DFT results

Task: estimate the DFT (PBEsol) result for Sb at an interstitial site in zinc-blende boron nitride (in the lowest form on its migration path) (remark: a rival form or path lies close; not checked against measurements).
Answer: V_rel (q = -1, EF = VBM) 28.9 Å³ and defect relaxation volume in charge state -1 at EF = E_CBM 28.5 Å³

Q: What does HSE06 on r2SCAN geometries give for an O atom (bonded to 3 Ga; 2.59 Å from the defect) at interstitial H (charge -1; as H on metal; nearest metals Zn at 1.7 Å, Ga at 1.7 Å, Zn at 2.5 Å, Ga at 2.9 Å and Ga at 3.1 Å) in amorphous Ga-Zn oxide (Ga:Zn = 5:1) (remark: such values missed their lab check; a learned potential made the glass; usually not the lowest form at this charge)?
A: The ¹⁷O quadrupolar coupling constant C_Q is 4.77 MHz.

Q: What does r2SCAN meta-GGA give for an interstitial H defect in the near-interface region of an amorphous Al2O3/bixbyite In2O3(001) stack (2.1 Å into the bixbyite In2O3 from interface 1, bonded to 1 O at charge +1, bonded to 1 In at charge -1, Fermi level at the VBM of bixbyite In2O3, against H2 molecules) (remark: one site in one model; its depth differs with its charge; not checked against measurements)?
A: The E_f (q = +1) is -2.03 eV.

Q: What does DFT (PBEsol) give for diffusion of the pair of substitutional S and a vacancy on Sc sites along the Σ5 (210)[001] symmetric tilt grain boundary in L12 Al3Sc (remark: not checked against measurements)?
A: The segregation energy referenced to the identical defect in bulk Al3Sc (negative values favor segregation) is -1.31 eV.